Computed values

When Ti6Mo2Cu3Ni (I4mm) is calculated with PET-OMat-S (machine-learned potential) (remark: doubtful: the cell and its end members may not have kept one structure), the ΔE_mix vs. P4/mmm Ti₃MoCu₂ and P4/mmm Ti₃MoNi₂ is 1.120 meV atom⁻¹.